{"compound": "NiCu5 intermetallic", "space_group": "C2/m", "system": "(0 1 0) surface, 11.3 Å film", "method": "GGA-PBEsol", "electronic DOS in a window of about ±0.2 eV centered on the Fermi energy [states/eV per atom]": 0.414}